Simulation summary

| Formula | Space group | Theory | Result |
|---|---|---|---|
| Sr2MgIn12 | P4/nbm | r2SCAN meta-GGA | shortest In–In bond length 2.81 Å; minimum Mg–In interatomic distance 2.92 Å; minimum Sr–In interatomic distance 3.59 Å |
| SrAg2Au | R3m | r2SCAN meta-GGA | EFG V_zz (Sr) -3.25 ×10²¹ V/m²; η of the EFG at Sr 0.00; magnitude of C_Q(Sr) 24.0 MHz; highest ν_NQR(Sr) 4.00 MHz |
| Ba2Zn3In4Ga | P-4m2 | r2SCAN meta-GGA | n(Ba 5p) per atom summed over filled states 6.0; barycentre of the filled part of the Ba 5p band referenced to the Fermi energy -13.66 eV; n(Zn 3d) per atom summed over filled states 10; barycentre of the filled part of the Zn 3d band referenced to the Fermi energy -7.37 eV; n(In 5s) per atom summed over filled states 1.4; barycentre of the filled part of the In 5s band referenced to the Fermi energy -5.40 eV |
| Ce2AlGe6 | #12 | r2SCAN meta-GGA | n(Ce 5d) per atom summed over filled states 2.2; barycentre of the filled part of the Ce 5d band referenced to the Fermi energy -2.92 eV; n(Ce 4f) per atom summed over filled states 1.2; barycentre of the filled part of the Ce 4f band referenced to the Fermi energy -0.43 eV; n(Al 3p) per atom summed over filled states 1.9; barycentre of the filled part of the Al 3p band referenced to the Fermi energy -4.91 eV |